Computed values

crystal	space group	functional	remark	bulk modulus [GPa]
GaBP2	Cm	PET-OMAD-S (machine-learned potential)	-	113
In2GaN2As	P3m1	MACE-MPA-0 (machine-learned potential)	-	87
Ag8ScZr	P4/m	PET-OMat-S (machine-learned potential)	-	99
Au4Nb	C2/m	DFT (PBEsol)	-	190
RuPd5Ta2Si4	I4/mmm	DFT (PBEsol)	-	213
Fe2LaSi	R-3m	HISS	doubtful	76
Mg2SnGeP4	I-4	PET-MAD-S 1.6 (machine-learned potential)	-	62
Mg2Ag2Sr3P4	P-3m1	HSE06 hybrid DFT	-	59